{"compound": "ZrRh", "space_group": "Pm-3m", "method": "DFT-LDA", "density of states within about 0.2 eV of the Fermi energy [states/eV per atom]": 0.964, "average Fermi velocity [10⁵ m/s]": 5.426}